1. orthorhombic Cu$_{2}$SCl in No. 31: r2SCAN magnetization M 0.0 μB per atom